Simulation summary

Calculations on the Ta_Hf–Si_Hf center in ferroelectric orthorhombic HfO2 (defect charge -2, electron spin 1/2, point symmetry ~C1) with DD-PBE0 on HSE06 geometries (remark: the electron may be partly the host's own) yield a net spin on all the Hf atoms of 0.07 electrons, a net spin on all the O atoms of 0.22 electrons, a net spin on all the Si atoms of 0.00 electrons and a net spin on all the Ta atoms of 0.71 electrons.